DFT results

ordered In0.5Ga0.5Se [P3m1] by PBE0@PBE => calculated widest gap near the Fermi level 1.644 eV, calculated gap between filled and empty levels 1.644 eV
Ag2CdP2S6, neutral P-on-S antisite in a sheet, 33-atom supercell by r²SCAN => calculated widest gap near the Fermi level 1.549 eV, calculated gap between filled and empty levels 0.457 eV
LiAg2SbSe4 [I-4], Au replacing Ag (site 2 of 2), site fraction 1/8 by r²SCAN => calculated widest gap near the Fermi level 0.732 eV, calculated gap between filled and empty levels 0.449 eV
Ag2Al2S3Te [C2], Se substituting for S (site 2 of 2), 5.56% Se by HSE06 => calculated widest gap near the Fermi level 2.552 eV, calculated gap between filled and empty levels 2.552 eV
MgY2SiO6 [R-3], neutral Mg vacancy, 40-atom cell by HSE06 => calculated widest gap near the Fermi level 6.340 eV, calculated gap between filled and empty levels 0.293 eV, net spin moment of the cell 2 μB, largest spin moment on one atom 0.275 μB
LaYSc2O6 [Pmn21] by HISS => calculated widest gap near the Fermi level 7.061 eV, calculated gap between filled and empty levels 7.061 eV
Rb2AcLaS4 [P2/m] by r2SCAN+D3(BJ) => calculated widest gap near the Fermi level 3.058 eV, calculated gap between filled and empty levels 3.058 eV
Sc2Te3 [P-1], neutral Te vacancy (site 1 of 6), 40-atom supercell by B3LYP (remark: doubtful: the moment doesn't fit the electron count, so bands are partly filled on this k-mesh) => calculated widest gap near the Fermi level 0.509 eV, calculated gap between filled and empty levels 0.000 eV, net spin moment of the cell 1 μB, largest spin moment on one atom 0.141 μB